First-principles data

[HSE06 hybrid DFT] (11-20) Pd2TeSe6 surface (P-31m), film thickness 10.1 Å: electron affinity = 4.77 eV
[MVS] PbMn2O6 (P-31m), substitutional vanadium impurity at the manganese site, on 1 of 6 sublattice sites (remark: not the ground state): density of states within about 0.4 eV of the Fermi level = 0.160 states/eV per atom, spin polarisation near the Fermi level = 1.11 %, net spin moment of the cell = 15.09 μB, largest spin moment on one atom = 3.043 μB
[HISS] CrPt6Sb (P4/mmm): density of states within about 0.4 eV of the Fermi level = 0.249 states/eV per atom, spin polarisation near the Fermi level = -32.30 %, largest spin moment on one atom = 3.521 μB
[r2SCAN meta-GGA] RuPt8 (I4/mmm), Rh substituting for Pt (next to 10 Pt and 2 Ru), 1 in 24: lattice constant a = 8.332 Å, lattice constant c = 3.898 Å, mean distance from the doped site to its 12 nearest neighbours = 2.751 Å, change in volume per atom = -0.378 %